crystal & case & theory & remark & guest harm. vib. freq. (highest, glass fixed) [1/cm] & 2nd highest harmonic frequency from the guest-only partial Hessian [1/cm] & 3rd highest harmonic vibrational wavenumber of the guest in the rigid glass [1/cm] & harmonic vibrational frequency of the guest's 4th highest mode with the glass atoms frozen [1/cm] & harmonic vibrational frequency of the guest's 5th highest mode with the glass atoms frozen [1/cm] & harmonic vibrational frequency of the guest's 6th highest mode with the glass atoms frozen [1/cm] \\
\hline
amorphous hydrogenated silicon carbonitride (a-SiCN:H) containing 21 at.% hydrogen (Si₄₆N₃₂C₂₆H₂₈ model) & one NH3 molecule, at one cell's bottleneck, in a ring of 7 Si, 2 C and 5 N atoms, centred 1.33 Å from the nearest atom of the undisturbed glass, closest contact H to H 1.70 Å, at the transition state & r2SCAN+rVV10 & the glass is a bond-switching model; bonds of the glass change; for the intact gas, which may also react with the glass; counted from a lower form of the glass; a lower path may be missing & 3630 & 3500 & 3400 & 1640 & 1620 & 1140 \\